Calculated properties

| Formula | System | Theory | Remark | Result |
|---|---|---|---|---|
| amorphous SiO<sub>2</sub> with 4.1 OH per 100 Å² of surface | reaction C6H4N3* + H* → benzotriazole at a full inhibitor layer of benzotriazole (bound by benzotriazole + OH* → C6H4N3* + H2O; 2.1 per nm²), A = 1.45 nm² per cell | transition-state theory on rev-vdW-DF2//r2SCAN+rVV10 | r2SCAN+rVV10 missed its lab check on layers' densities and losses; one patch of a glass that a learned potential made; the slab has a lower form | Arrhenius activation energy for desorption of the gaseous product at 250 °C 0.74 eV; log10 k in s⁻¹ for the product desorption step at 250 °C 10.0 |
| amorphous Si<sub>3</sub>N<sub>4</sub> surface with 4.3 NH<sub>2</sub> nm⁻² and 4.3 NH nm⁻² | reaction N-H* + HfCl4 → N-HfCl3* + HCl at a full inhibitor layer of butanal (bound by butanal → C4H8O*; 0.9 per nm²), surface cell area 1.16 nm², p = 10 Pa | transition-state theory on r2SCAN+rVV10 | not checked against measurements; its edge-sharing tetrahedra may be unusually reactive; one patch of a glass that a learned potential made; the slab has a lower form; with estimated vibrations | Arrhenius activation energy for desorption of the gaseous product at 250 °C 0.38 eV; log10 of the product desorption prefactor in s⁻¹ (250 °C) 15.8; log10 k in s⁻¹ for the product desorption step at 250 °C 12.1 |
| amorphous HfO<sub>2</sub> with 6.7 OH per 100 Å² of surface | reaction OH* + iPrOH → OiPr* + H2O (iPrOH = isopropanol), surface cell area 1.19 nm², p = 10 Pa | transition-state theory on HSE06-D3(BJ)//r2SCAN+rVV10 | not checked against measurements; one patch of a glass that a learned potential made | Arrhenius activation energy for desorption of the gaseous product at 250 °C 0.77 eV; log10 k in s⁻¹ for the product desorption step at 250 °C 8.7 |
| disordered RuO<sub>2</sub> layer on Ru(0001), with 3.8 OH per nm² (a model of ruthenium's native oxide) | reaction OH* + H2 → H* + H2O, surface cell area 1.57 nm², p = 10 Pa | transition-state theory on rev-vdW-DF2//r2SCAN+rVV10 | not checked against measurements; its electronic state is in doubt; one patch of a glass that a learned potential made | Arrhenius activation energy for desorption of the gaseous product at 250 °C 1.03 eV; log10 k in s⁻¹ for the product desorption step at 250 °C 7.0 |
| amorphous Al2O3 with 7.2 OH per nm² | reaction [C6H13S]* + MoCl5 → Cl* + [C6H13S]MoCl4 at a full inhibitor layer of hexanethiol (bound by HexSH + OH* → C6H13S* + H2O; 4.5 per nm²), less one molecule per cell,, 1.11 nm² cell, gas at 10 Pa | transition-state theory on optB88-vdW//r2SCAN+rVV10 | not checked against measurements; in the adsorbed product the ligand only bridges to the surface; one patch of a glass that a learned potential made; the separated products may be too high; the slab has a lower form; with estimated vibrations | Arrhenius activation energy for desorption of the gaseous product at 400 °C 1.83 eV; log10 k in s⁻¹ for the product desorption step at 400 °C 7.8 |
| amorphous Ta<sub>2</sub>O<sub>5</sub> with 4.7 OH per 100 Å² of surface | reaction O-H* + MoOF4 → O-MoOF3* + HF, surface cell area 1.27 nm², p = 10 Pa | transition-state theory on optB88-vdW//r2SCAN+rVV10 | not checked against measurements; one patch of a glass that a learned potential made; the slab has a lower form; with estimated vibrations | Arrhenius activation energy for desorption of the gaseous product at 250 °C 0.63 eV; log10 k in s⁻¹ for the product desorption step at 250 °C 11.3 |